compound & case & theory & distance between the Cu-Cu neighbours that the load stretches most (at 0% strain) [Å] & largest interstitial hole radius at 0% strain, measured to the nearest atom centre [Å] \\
\hline
the Σ5 (210)[001] symmetric tilt grain boundary in fcc Cu & pulled along its normal at 0 K with the lateral lattice held, 30-site bicrystal 3.6 Å across at its narrowest with boundaries 12 Å apart, 520 eV cutoff, strain counted from the clean bicrystal's length & r2SCAN & 2.66 & 2.0 \\